Computed values

When EuGe2In2 in P4mm is calculated with PET-OMat-S (machine-learned potential), the elastic stiffness c44 is 11.95 GPa and the highest phonon frequency at q = 0 for the cell used in the calculation is 205.4 1/cm.